Calculated properties

B3LYP-D4/C-PCM run on second TS in the oxidation of the Al-Sb linkage of the Al(OH)2(H2O)-SbH2 AlSb cluster by H2O2 in aqueous solution, 3 further explicit waters, etchant at 1 mol/L, multistep oxidation; at this point: H transfer finished: Al-Sb distance (bond to the leaving group) = 2.666 Å, magnitude of the imaginary frequency = 403 cm-1